First-principles data

| Compound | Symmetry | Case | Method | Result |
|---|---|---|---|---|
| BGa2InP4 | R3m, no. 160 | +1% biaxial strain in the (0001) plane, other dimensions held | LDA | energy difference ΔE with respect to the unstrained lattice 2.437 meV/atom; mean in-plane stress σ∥ (positive = tensile) 2.025 GPa |
| AsB2P | I-42d, no. 122 | -0.8% biaxial strain in the (100) plane | r²SCAN | energy difference ΔE with respect to the unstrained lattice 1.956 meV/atom; mean in-plane stress σ∥ (positive = tensile) -3.022 GPa |
| Zn4S2SeTe | Pm | -1.6% uniaxial strain along [100] | Stillinger-Weber (force field) | energy difference ΔE with respect to the unstrained lattice 1.927 meV/atom; σ (uniaxial, tension positive) -1.680 GPa |
| Rh2O3(II)-type In2O3 | - | +1.5% biaxial strain in the (010) plane | PET-OMat-S (machine-learned potential) | energy difference ΔE with respect to the unstrained lattice 4.647 meV/atom; mean in-plane stress σ∥ (positive = tensile) 3.747 GPa |